First-principles data

formula  symmetry  method  D<sub>calc</sub> [g/cm3]  average nearest-neighbor distance ⟨d<sub>NN</sub>⟩ [Å]  unit-cell parameter a [Å]  b-axis lattice constant [Å]  cell parameter along the c axis [Å]  average nearest-neighbor distance at the 12-coordinate Ti site [Å]
HfTiB<sub>4</sub>  #71  r²SCAN  8.064  2.000  3.085  5.339  6.741  2.449